Relaxed structures from a DFT study of Ga at the Σ5 (001) twist grain boundary in fcc Cu

They can include metastable forms and reference structures, such as a clean host or a free molecule. Learned potentials proposed many of the starting structures, and made any amorphous part.

A periodic cell (Cu149Ga), relaxed in r2SCAN with the first 20 atoms held:
150
Lattice="5.6536 5.6536 0 -5.6536 5.6536 0 -2.8221 -0.5261 27.4167" pbc="T T T"
Cu 0.778 2.521 0.184
Cu -0.217 4.824 0.183
Cu -3.695 6.005 0.18
Cu 1.959 6.004 0.18
Cu -1.391 6.999 0.187
Cu 4.263 6.999 0.187
Cu 0.778 8.175 0.184
Cu -0.217 10.479 0.183
Cu -1.39 2.632 25.441
Cu -3.695 3.625 25.447
Cu -5.87 4.803 25.442
Cu -0.216 4.804 25.442
Cu -4.876 7.107 25.445
Cu 0.778 7.106 25.445
Cu -1.39 8.286 25.441
Cu -3.695 9.279 25.447
Cu -2.543 0.307 25.665
Cu -2.543 5.96 25.665
Cu -5.37 3.142 27.379
Cu 0.284 3.142 27.379
Cu -0.877 3.115 1.92
Cu -4.218 4.227 1.918
Cu 1.435 4.227 1.918
Cu -1.992 5.342 1.918
Cu 3.662 5.342 1.918
Cu -3.104 7.653 1.921
Cu 2.55 7.652 1.92
Cu -0.877 8.769 1.92
Cu 0.281 0.844 1.982
Cu 0.281 6.497 1.983
Cu -1.426 1.408 3.721
Cu 0.842 2.547 3.722
Cu -2.55 3.67 3.732
Cu 3.104 3.669 3.732
Cu -0.289 4.792 3.721
Cu -3.673 5.93 3.722
Cu 1.982 5.929 3.723
Cu -1.426 7.061 3.722
Cu 0.843 8.201 3.722
Cu -0.289 10.446 3.72
Cu 0.273 0.84 5.505
Cu -0.857 3.101 5.515
Cu -4.249 4.236 5.514
Cu 1.404 4.234 5.514
Cu -1.985 5.362 5.515
Cu 3.669 5.361 5.515
Cu 0.274 6.493 5.503
Cu -3.12 7.625 5.515
Cu 2.535 7.625 5.513
Cu -0.855 8.756 5.513
Cu -1.425 1.399 7.299
Cu 0.834 2.535 7.3
Cu -2.554 3.666 7.3
Cu -0.293 4.797 7.307
Cu -3.688 5.929 7.298
Cu 1.966 5.926 7.297
Cu -1.422 7.058 7.297
Cu 0.839 8.189 7.297
Cu -2.553 9.319 7.3
Cu -0.291 10.45 7.309
Cu -0.868 3.089 9.091
Cu -4.244 4.229 9.092
Cu 1.404 4.228 9.088
Cu -1.997 5.367 9.085
Cu 3.653 5.358 9.094
Cu -5.385 6.497 9.089
Cu 0.273 6.499 9.088
Cu -3.122 7.622 9.079
Cu 2.531 7.617 9.08
Cu -0.858 8.744 9.09
Cu -5.957 4.783 10.837
Cu -0.303 4.801 10.829
Cu -1.47 1.41 10.905
Cu 0.853 2.532 10.885
Cu -2.568 3.645 10.889
Cu -3.667 5.948 10.89
Cu 1.971 5.94 10.899
Cu -1.446 7.067 10.896
Cu 0.864 8.168 10.889
Cu -2.571 9.285 10.891
Cu -0.818 3.141 12.637
Cu -4.264 4.27 12.629
Cu 1.357 4.291 12.633
Cu -1.972 5.301 12.647
Cu 0.206 6.467 12.642
Cu -0.781 8.757 12.641
Cu 3.646 5.247 12.663
Ga -5.461 6.474 12.667
Cu -3.13 1.972 12.866
Cu -3.093 7.648 12.868
Cu -5.933 4.813 14.599
Cu -0.281 4.828 14.585
Cu -1.429 2.518 14.825
Cu -3.591 3.681 14.805
Cu 2.067 3.705 14.797
Cu -2.59 5.988 14.817
Cu 3.051 6.003 14.819
Cu -4.77 7.173 14.818
Cu 0.867 7.169 14.795
Cu -1.435 8.164 14.815
Cu 0.287 3.172 16.544
Cu -4.255 5.388 16.544
Cu 1.393 5.397 16.541
Cu -0.83 6.509 16.545
Cu 0.281 8.815 16.542
Cu -1.948 9.938 16.547
Cu -0.83 0.858 16.552
Cu -3.108 2.01 16.609
Cu -1.948 4.28 16.551
Cu -3.103 7.668 16.605
Cu -2.538 0.305 18.343
Cu -1.398 2.577 18.343
Cu -3.672 3.71 18.345
Cu 1.984 3.715 18.343
Cu -2.538 5.959 18.341
Cu -4.806 7.098 18.341
Cu 0.844 7.095 18.345
Cu -1.399 8.229 18.342
Cu -5.929 4.834 18.352
Cu -0.275 4.836 18.355
Cu -0.844 0.877 20.127
Cu -3.106 2.006 20.12
Cu -5.366 3.137 20.14
Cu 0.289 3.137 20.138
Cu -1.973 4.266 20.128
Cu -4.236 5.398 20.128
Cu 1.418 5.398 20.131
Cu -0.846 6.53 20.13
Cu -3.106 7.66 20.118
Cu -1.972 9.92 20.129
Cu -2.541 0.308 21.904
Cu -1.418 2.568 21.914
Cu -3.663 3.699 21.914
Cu -5.933 4.838 21.916
Cu -0.28 4.838 21.916
Cu -2.543 5.962 21.904
Cu -4.801 7.085 21.914
Cu 0.853 7.085 21.914
Cu -1.419 8.221 21.916
Cu -3.662 9.353 21.915
Cu -5.368 3.132 23.65
Cu 0.286 3.132 23.65
Cu -3.099 1.977 23.712
Cu -1.988 4.287 23.712
Cu -4.213 5.403 23.713
Cu 1.441 5.403 23.713
Cu -6.524 6.515 23.71
Cu -0.871 6.514 23.71
Cu -3.099 7.63 23.712
Cu -1.987 9.941 23.712

A periodic cell (Cu149Ga), relaxed in r2SCAN with the first 20 atoms held:
150
Lattice="5.6536 5.6536 0 -5.6536 5.6536 0 -2.8221 -0.5261 27.4167" pbc="T T T"
Cu 0.778 2.521 0.184
Cu -0.217 4.824 0.183
Cu -3.695 6.005 0.18
Cu 1.959 6.004 0.18
Cu -1.391 6.999 0.187
Cu 4.263 6.999 0.187
Cu 0.778 8.175 0.184
Cu -0.217 10.479 0.183
Cu -1.39 2.632 25.441
Cu -3.695 3.625 25.447
Cu -5.87 4.803 25.442
Cu -0.216 4.804 25.442
Cu -4.876 7.107 25.445
Cu 0.778 7.106 25.445
Cu -1.39 8.286 25.441
Cu -3.695 9.279 25.447
Cu -2.543 0.307 25.665
Cu -2.543 5.96 25.665
Cu -5.37 3.142 27.379
Cu 0.284 3.142 27.379
Cu -0.874 3.118 1.921
Cu -4.216 4.229 1.918
Cu 1.437 4.229 1.918
Cu -1.99 5.345 1.919
Cu 3.664 5.346 1.919
Cu -3.101 7.655 1.921
Cu 2.552 7.655 1.921
Cu -0.875 8.772 1.921
Cu 0.283 0.847 1.982
Cu 0.283 6.5 1.982
Cu -1.422 1.413 3.722
Cu 0.847 2.552 3.723
Cu -2.546 3.674 3.733
Cu 3.107 3.675 3.732
Cu -0.285 4.798 3.722
Cu -3.668 5.934 3.722
Cu 1.984 5.935 3.724
Cu -1.423 7.066 3.723
Cu 0.846 8.205 3.722
Cu -0.285 10.451 3.72
Cu 0.282 0.846 5.503
Cu -0.848 3.109 5.515
Cu -4.244 4.241 5.514
Cu 1.412 4.245 5.515
Cu -1.981 5.368 5.516
Cu 3.676 5.372 5.514
Cu 0.277 6.502 5.505
Cu -3.113 7.633 5.513
Cu 2.541 7.633 5.513
Cu -0.852 8.764 5.514
Cu -1.409 1.412 7.297
Cu 0.849 2.545 7.298
Cu -2.547 3.671 7.301
Cu -0.285 4.808 7.304
Cu -3.681 5.933 7.298
Cu 1.975 5.943 7.298
Cu -1.421 7.066 7.299
Cu 0.838 8.199 7.298
Cu -2.545 9.335 7.3
Cu -0.284 10.461 7.308
Cu -0.85 3.091 9.089
Cu -4.243 4.232 9.092
Cu 1.43 4.244 9.089
Cu -2.004 5.372 9.089
Cu 3.669 5.382 9.092
Cu -5.365 6.507 9.094
Cu 0.277 6.523 9.091
Cu -3.113 7.634 9.084
Cu 2.541 7.633 9.082
Cu -0.861 8.76 9.093
Cu -5.942 4.809 10.835
Cu -1.427 1.423 10.905
Cu 0.894 2.524 10.91
Cu -2.574 3.631 10.91
Ga -0.289 4.809 10.852
Cu -3.675 5.948 10.905
Cu 2.001 5.986 10.911
Cu -1.467 7.093 10.913
Cu 0.853 8.194 10.903
Cu -2.552 9.323 10.902
Cu -4.285 4.289 12.642
Cu 3.707 5.328 12.647
Cu -5.42 6.47 12.645
Cu -0.806 8.802 12.644
Cu -0.759 3.109 12.669
Cu 1.414 4.334 12.666
Cu -1.992 5.28 12.673
Cu 0.187 6.509 12.671
Cu -3.112 1.987 12.875
Cu -3.112 7.64 12.874
Cu -5.938 4.821 14.586
Cu -0.285 4.821 14.6
Cu -1.448 2.495 14.821
Cu -3.601 3.686 14.804
Cu 2.046 3.663 14.819
Cu -2.61 5.989 14.821
Cu 3.038 5.967 14.806
Cu -4.796 7.157 14.803
Cu 0.877 7.156 14.817
Cu -1.427 8.147 14.809
Cu -0.842 0.84 16.543
Cu 0.27 3.15 16.548
Cu -1.957 4.272 16.549
Cu -4.268 5.385 16.542
Cu 1.389 5.378 16.547
Cu -0.836 6.5 16.549
Cu 0.277 8.811 16.542
Cu -1.953 9.919 16.544
Cu -3.112 1.999 16.608
Cu -3.112 7.652 16.609
Cu -1.407 2.564 18.343
Cu -3.677 3.703 18.342
Cu 1.977 3.7 18.344
Cu -2.545 5.95 18.342
Cu 3.109 5.947 18.341
Cu -4.816 7.086 18.343
Cu 0.84 7.088 18.343
Cu -1.404 8.22 18.342
Cu -5.936 4.825 18.351
Cu -0.282 4.824 18.352
Cu -0.85 0.869 20.129
Cu -3.111 1.998 20.118
Cu -5.37 3.13 20.138
Cu 0.284 3.129 20.138
Cu -1.977 4.259 20.128
Cu -4.241 5.391 20.128
Cu 1.413 5.39 20.128
Cu -0.85 6.523 20.129
Cu -3.111 7.652 20.119
Cu -1.977 9.912 20.128
Cu -2.546 0.303 21.904
Cu -1.422 2.562 21.914
Cu -3.666 3.694 21.914
Cu -5.937 4.833 21.916
Cu -0.283 4.833 21.916
Cu -2.545 5.957 21.904
Cu -4.804 7.08 21.914
Cu 0.849 7.08 21.914
Cu -1.422 8.216 21.914
Cu -3.666 9.348 21.914
Cu -5.369 3.129 23.649
Cu 0.284 3.129 23.649
Cu -3.101 1.974 23.712
Cu -1.989 4.284 23.711
Cu -4.215 5.4 23.713
Cu 1.439 5.4 23.713
Cu -6.527 6.512 23.71
Cu -0.873 6.512 23.71
Cu -3.101 7.628 23.712
Cu -1.989 9.938 23.711

A periodic cell (Cu149Ga), relaxed in r2SCAN with the first 20 atoms held:
150
Lattice="5.6536 5.6536 0 -5.6536 5.6536 0 -2.8221 -0.5261 27.4167" pbc="T T T"
Cu 0.778 2.521 0.184
Cu -0.217 4.824 0.183
Cu -3.695 6.005 0.18
Cu 1.959 6.004 0.18
Cu -1.391 6.999 0.187
Cu 4.263 6.999 0.187
Cu 0.778 8.175 0.184
Cu -0.217 10.479 0.183
Cu -1.39 2.632 25.441
Cu -3.695 3.625 25.447
Cu -5.87 4.803 25.442
Cu -0.216 4.804 25.442
Cu -4.876 7.107 25.445
Cu 0.778 7.106 25.445
Cu -1.39 8.286 25.441
Cu -3.695 9.279 25.447
Cu -2.543 0.307 25.665
Cu -2.543 5.96 25.665
Cu -5.37 3.142 27.379
Cu 0.284 3.142 27.379
Cu -0.872 3.121 1.92
Cu -4.214 4.232 1.917
Cu 1.44 4.232 1.917
Cu -1.987 5.348 1.919
Cu 3.666 5.348 1.919
Cu -3.099 7.658 1.92
Cu 2.555 7.658 1.92
Cu -0.872 8.774 1.92
Cu 0.286 0.849 1.982
Cu 0.286 6.503 1.981
Cu -1.417 1.418 3.721
Cu 0.852 2.556 3.721
Cu -2.541 3.679 3.731
Cu 3.113 3.679 3.732
Cu -0.28 4.802 3.719
Cu -3.664 5.939 3.722
Cu 1.99 5.94 3.721
Cu -1.417 7.072 3.721
Cu 0.852 8.21 3.721
Cu -0.28 10.456 3.72
Cu 0.287 0.854 5.503
Cu -0.842 3.117 5.513
Cu -4.236 4.25 5.513
Cu 1.418 4.251 5.513
Cu -1.971 5.376 5.513
Cu 3.683 5.377 5.513
Cu 0.286 6.508 5.502
Cu -3.106 7.639 5.511
Cu 2.549 7.64 5.511
Cu -0.841 8.77 5.513
Cu -1.405 1.422 7.298
Cu 0.854 2.556 7.297
Cu -2.535 3.685 7.299
Cu -0.274 4.817 7.308
Cu -3.67 5.947 7.296
Cu 1.983 5.948 7.296
Cu -1.406 7.073 7.295
Cu 0.854 8.208 7.296
Cu -2.535 9.338 7.297
Cu -0.275 10.47 7.307
Cu -0.839 3.116 9.091
Cu -4.226 4.251 9.086
Cu 1.432 4.253 9.088
Cu -1.978 5.385 9.089
Cu 3.676 5.385 9.086
Cu -5.36 6.524 9.089
Cu 0.292 6.522 9.09
Cu -3.1 7.645 9.076
Cu 2.552 7.645 9.079
Cu -0.841 8.766 9.087
Cu -5.928 4.817 10.825
Cu -0.27 4.821 10.83
Cu -1.426 1.44 10.885
Cu 0.889 2.555 10.891
Cu -2.549 3.669 10.889
Cu -3.656 5.976 10.886
Cu 2.001 5.976 10.889
Cu -1.428 7.094 10.892
Cu 0.879 8.203 10.893
Cu -2.54 9.317 10.891
Cu -0.764 3.156 12.618
Cu -4.258 4.334 12.63
Cu 1.418 4.335 12.638
Cu -1.951 5.331 12.624
Cu 3.716 5.318 12.621
Cu -5.421 6.497 12.618
Cu 0.227 6.49 12.628
Cu -0.766 8.794 12.64
Cu -3.119 1.997 12.84
Cu -3.103 7.648 12.854
Cu -5.951 4.808 14.575
Cu -0.275 4.844 14.574
Ga -1.442 2.48 14.778
Cu 2.031 3.648 14.803
Cu -3.645 3.68 14.807
Cu 2.991 5.937 14.781
Cu -2.612 5.971 14.795
Cu -4.776 7.123 14.8
Cu 0.84 7.158 14.796
Cu -1.451 8.147 14.8
Cu -0.852 0.819 16.536
Cu -1.967 4.274 16.549
Cu -4.271 5.373 16.546
Cu 1.37 5.37 16.545
Cu -0.847 6.496 16.543
Cu 0.253 8.804 16.546
Cu -1.975 9.912 16.54
Cu -3.134 1.987 16.601
Cu 0.272 3.139 16.552
Cu -3.116 7.639 16.607
Cu -1.417 2.557 18.346
Cu -3.688 3.695 18.342
Cu 1.967 3.692 18.347
Cu -2.549 5.944 18.347
Cu 3.097 5.94 18.339
Cu -4.825 7.074 18.343
Cu 0.828 7.081 18.344
Cu -1.415 8.214 18.346
Cu -5.949 4.817 18.355
Cu -0.291 4.818 18.355
Cu -0.859 0.863 20.13
Cu -3.12 1.993 20.12
Cu -5.378 3.125 20.142
Cu 0.277 3.122 20.139
Cu -1.985 4.253 20.13
Cu -4.247 5.384 20.13
Cu 1.406 5.386 20.13
Cu -0.856 6.519 20.132
Cu -3.119 7.646 20.123
Cu -1.986 9.906 20.131
Cu -2.551 0.3 21.905
Cu -1.427 2.558 21.916
Cu -3.67 3.69 21.916
Cu -5.942 4.83 21.917
Cu -0.288 4.829 21.916
Cu -2.55 5.953 21.906
Cu -4.81 7.076 21.915
Cu 0.844 7.077 21.917
Cu -1.428 8.212 21.917
Cu -3.672 9.344 21.917
Cu -3.103 1.972 23.714
Cu -5.372 3.128 23.65
Cu 0.281 3.127 23.65
Cu -1.991 4.283 23.712
Cu -4.217 5.398 23.713
Cu 1.436 5.398 23.713
Cu -6.529 6.51 23.712
Cu -0.876 6.51 23.711
Cu -3.104 7.625 23.713
Cu -1.992 9.937 23.712

A periodic cell (Cu149Ga), relaxed in r2SCAN with the first 20 atoms held:
150
Lattice="5.6536 5.6536 0 -5.6536 5.6536 0 -2.8221 -0.5261 27.4167" pbc="T T T"
Cu 0.778 2.521 0.184
Cu -0.217 4.824 0.183
Cu -3.695 6.005 0.18
Cu 1.959 6.004 0.18
Cu -1.391 6.999 0.187
Cu 4.263 6.999 0.187
Cu 0.778 8.175 0.184
Cu -0.217 10.479 0.183
Cu -1.39 2.632 25.441
Cu -3.695 3.625 25.447
Cu -5.87 4.803 25.442
Cu -0.216 4.804 25.442
Cu -4.876 7.107 25.445
Cu 0.778 7.106 25.445
Cu -1.39 8.286 25.441
Cu -3.695 9.279 25.447
Cu -2.543 0.307 25.665
Cu -2.543 5.96 25.665
Cu -5.37 3.142 27.379
Cu 0.284 3.142 27.379
Cu -0.873 3.116 1.92
Cu -4.214 4.227 1.917
Cu 1.439 4.227 1.917
Cu -1.988 5.343 1.918
Cu 3.665 5.343 1.918
Cu -3.1 7.653 1.92
Cu 2.554 7.653 1.921
Cu -0.873 8.77 1.92
Cu 0.285 0.844 1.982
Cu 0.285 6.498 1.982
Cu -1.419 1.409 3.721
Cu 0.85 2.548 3.721
Cu -2.543 3.67 3.731
Cu 3.111 3.67 3.731
Cu -0.282 4.792 3.719
Cu -3.665 5.931 3.721
Cu 1.988 5.93 3.721
Cu -1.419 7.063 3.721
Cu 0.85 8.201 3.722
Cu -0.281 10.447 3.72
Cu 0.285 0.841 5.503
Cu -0.844 3.103 5.513
Cu -4.238 4.237 5.514
Cu 1.415 4.237 5.512
Cu -1.974 5.363 5.513
Cu 3.68 5.363 5.513
Cu 0.284 6.494 5.503
Cu -3.108 7.626 5.511
Cu 2.545 7.627 5.511
Cu -0.845 8.757 5.514
Cu -1.409 1.403 7.295
Cu 0.851 2.537 7.296
Cu -2.538 3.667 7.299
Cu -0.278 4.798 7.308
Cu -3.673 5.93 7.298
Cu 1.98 5.93 7.295
Cu -1.409 7.057 7.297
Cu 0.85 8.191 7.296
Cu -2.54 9.321 7.298
Cu -0.278 10.453 7.307
Cu -0.844 3.09 9.088
Cu -4.228 4.23 9.088
Cu 1.425 4.231 9.089
Cu -1.98 5.363 9.09
Cu 3.67 5.364 9.086
Cu -5.367 6.501 9.088
Cu 0.289 6.501 9.089
Cu -3.105 7.624 9.079
Cu 2.549 7.623 9.076
Cu -0.846 8.748 9.087
Cu -5.937 4.797 10.826
Cu -0.278 4.793 10.829
Cu -1.436 1.411 10.894
Cu 0.877 2.522 10.889
Cu -2.543 3.636 10.89
Cu -3.66 5.95 10.885
Cu 1.996 5.951 10.89
Cu -1.429 7.072 10.891
Cu 0.879 8.179 10.884
Cu -2.549 9.297 10.892
Cu -0.764 3.109 12.64
Cu -4.258 4.291 12.614
Cu 1.39 4.297 12.625
Cu -1.945 5.289 12.62
Cu 3.691 5.288 12.643
Cu -5.437 6.462 12.623
Cu 0.235 6.473 12.622
Cu -0.763 8.78 12.632
Cu -3.106 7.647 12.84
Cu -3.108 1.979 12.853
Cu -5.952 4.834 14.575
Cu -0.264 4.811 14.574
Cu -1.46 2.51 14.805
Cu -3.637 3.662 14.8
Cu 2.05 3.701 14.797
Ga -2.626 5.983 14.776
Cu 3.041 5.992 14.799
Cu -4.823 7.204 14.778
Cu 0.861 7.153 14.792
Cu -1.432 8.189 14.809
Cu -0.847 0.863 16.539
Cu 0.262 3.17 16.544
Cu -4.289 5.393 16.535
Cu 1.386 5.388 16.54
Cu -0.834 6.508 16.548
Cu 0.266 8.811 16.546
Cu -1.957 9.943 16.548
Cu -3.123 2.001 16.607
Cu -1.969 4.269 16.552
Cu -3.123 7.675 16.602
Cu -1.414 2.574 18.346
Cu -3.689 3.71 18.343
Cu 1.972 3.712 18.344
Cu -2.553 5.959 18.345
Cu 3.106 5.957 18.344
Cu -4.822 7.098 18.341
Cu 0.835 7.091 18.349
Cu -1.411 8.229 18.342
Cu -5.942 4.836 18.355
Cu -0.289 4.833 18.354
Cu -0.855 0.877 20.132
Cu -3.116 2.005 20.123
Cu -5.375 3.136 20.14
Cu 0.279 3.136 20.14
Cu -1.984 4.265 20.128
Cu -4.247 5.399 20.13
Cu 1.409 5.396 20.132
Cu -0.855 6.53 20.13
Cu -3.116 7.66 20.119
Cu -1.982 9.919 20.132
Cu -2.549 0.308 21.907
Cu -1.425 2.568 21.917
Cu -3.67 3.699 21.915
Cu -5.94 4.838 21.917
Cu -0.287 4.837 21.916
Cu -2.549 5.962 21.905
Cu -4.807 7.085 21.916
Cu 0.846 7.084 21.916
Cu -1.426 8.221 21.916
Cu -3.669 9.352 21.917
Cu -3.102 1.976 23.713
Cu -5.371 3.131 23.65
Cu 0.282 3.132 23.65
Cu -1.991 4.287 23.712
Cu -4.216 5.402 23.714
Cu 1.436 5.402 23.713
Cu -6.528 6.515 23.711
Cu -0.875 6.514 23.711
Cu -3.102 7.63 23.713
Cu -1.991 9.941 23.713

A periodic cell (Cu149Ga), relaxed in r2SCAN with the first 20 atoms held:
150
Lattice="5.6536 5.6536 0 -5.6536 5.6536 0 -2.8221 -0.5261 27.4167" pbc="T T T"
Cu 0.778 2.521 0.184
Cu -0.217 4.824 0.183
Cu -3.695 6.005 0.18
Cu 1.959 6.004 0.18
Cu -1.391 6.999 0.187
Cu 4.263 6.999 0.187
Cu 0.778 8.175 0.184
Cu -0.217 10.479 0.183
Cu -1.39 2.632 25.441
Cu -3.695 3.625 25.447
Cu -5.87 4.803 25.442
Cu -0.216 4.804 25.442
Cu -4.876 7.107 25.445
Cu 0.778 7.106 25.445
Cu -1.39 8.286 25.441
Cu -3.695 9.279 25.447
Cu -2.543 0.307 25.665
Cu -2.543 5.96 25.665
Cu -5.37 3.142 27.379
Cu 0.284 3.142 27.379
Cu -0.877 3.12 1.92
Cu -4.219 4.232 1.919
Cu 1.435 4.231 1.918
Cu -1.993 5.347 1.919
Cu 3.661 5.348 1.919
Cu -3.104 7.657 1.92
Cu 2.549 7.657 1.92
Cu -0.878 8.774 1.92
Cu 0.28 0.849 1.982
Cu 0.28 6.502 1.982
Cu -1.428 1.417 3.723
Cu 0.841 2.556 3.722
Cu -2.551 3.678 3.732
Cu 3.102 3.679 3.732
Cu -0.29 4.801 3.72
Cu -3.674 5.939 3.723
Cu 1.98 5.939 3.722
Cu -1.428 7.071 3.721
Cu 0.841 8.209 3.722
Cu -0.291 10.455 3.721
Cu 0.272 0.853 5.504
Cu -0.857 3.116 5.515
Cu -4.251 4.249 5.514
Cu 1.402 4.25 5.515
Cu -1.986 5.375 5.513
Cu 3.666 5.376 5.516
Cu 0.27 6.506 5.505
Cu -3.121 7.639 5.514
Cu 2.532 7.638 5.513
Cu -0.858 8.769 5.514
Cu -1.426 1.42 7.298
Cu 0.834 2.554 7.298
Cu -2.557 3.682 7.299
Cu -0.297 4.815 7.31
Cu -3.688 5.945 7.296
Cu 1.961 5.947 7.299
Cu -1.426 7.073 7.298
Cu 0.831 8.207 7.298
Cu -2.555 9.34 7.302
Cu -0.295 10.469 7.307
Cu -0.866 3.111 9.093
Cu -4.249 4.248 9.088
Cu 1.402 4.253 9.088
Cu -2.005 5.381 9.09
Cu 3.651 5.39 9.091
Cu -5.38 6.519 9.086
Cu 0.263 6.521 9.095
Cu -3.124 7.644 9.079
Cu 2.523 7.642 9.079
Cu -0.865 8.769 9.088
Cu -5.948 4.823 10.829
Cu -0.315 4.824 10.837
Cu -1.451 1.436 10.892
Cu 0.854 2.536 10.889
Cu -2.582 3.659 10.889
Cu -3.682 5.969 10.896
Cu 1.968 5.99 10.904
Cu -1.464 7.094 10.893
Cu 0.846 8.202 10.898
Cu -2.562 9.323 10.885
Cu -0.826 3.132 12.631
Cu -4.286 4.317 12.639
Cu -1.996 5.304 12.644
Cu 3.699 5.338 12.64
Cu -5.448 6.494 12.646
Cu -0.801 8.816 12.635
Ga 1.377 4.33 12.663
Cu 0.153 6.526 12.662
Cu -3.128 2.003 12.867
Cu -3.105 7.623 12.867
Cu -5.932 4.817 14.585
Cu -0.292 4.815 14.599
Cu -1.43 2.478 14.809
Cu -3.592 3.674 14.797
Cu 2.062 3.655 14.82
Cu -2.596 5.975 14.813
Cu 3.061 5.969 14.821
Cu -4.777 7.129 14.815
Cu 0.89 7.147 14.816
Cu -1.409 8.131 14.8
Cu -0.829 0.834 16.55
Cu 0.279 3.141 16.545
Cu -1.946 4.261 16.543
Cu -4.254 5.37 16.544
Cu -0.825 6.489 16.547
Cu 0.287 8.801 16.542
Cu -1.939 9.909 16.545
Cu -3.101 1.995 16.609
Cu 1.4 5.372 16.55
Cu -3.096 7.642 16.606
Cu -1.398 2.56 18.344
Cu -3.669 3.695 18.345
Cu 1.987 3.692 18.341
Cu -2.535 5.941 18.341
Cu 3.12 5.94 18.341
Cu -4.805 7.079 18.342
Cu 0.848 7.08 18.344
Cu -1.393 8.211 18.342
Cu -5.926 4.817 18.355
Cu -0.274 4.817 18.352
Cu -0.843 0.864 20.129
Cu -3.104 1.993 20.119
Cu -5.363 3.124 20.14
Cu 0.291 3.124 20.138
Cu -1.97 4.254 20.13
Cu -4.233 5.385 20.13
Cu 1.421 5.384 20.127
Cu -0.843 6.517 20.13
Cu -3.104 7.646 20.118
Cu -1.97 9.906 20.128
Cu -2.541 0.299 21.904
Cu -1.417 2.559 21.914
Cu -3.661 3.69 21.915
Cu -5.932 4.83 21.916
Cu -0.277 4.829 21.916
Cu -2.541 5.953 21.905
Cu -4.799 7.077 21.914
Cu 0.854 7.076 21.914
Cu -1.418 8.212 21.915
Cu -3.661 9.344 21.914
Cu -5.367 3.127 23.649
Cu 0.287 3.127 23.65
Cu -3.098 1.972 23.713
Cu -1.986 4.283 23.711
Cu -4.212 5.398 23.713
Cu 1.442 5.398 23.713
Cu -6.524 6.511 23.71
Cu -0.87 6.51 23.71
Cu -3.098 7.626 23.713
Cu -1.986 9.936 23.711
